At the r²SCAN with spin-orbit coupling, by independent particles and with the shift to HSE06's gap, where absorption reaches 1 per μm level, As2 Au2 Cu1 K3 (C2/m, No. 12) (gap: HSE06, wavelength: 589, thickness: 500) shows an optical absorption edge (taken at α = 1 μm⁻¹, SOC included) of 1.28 eV.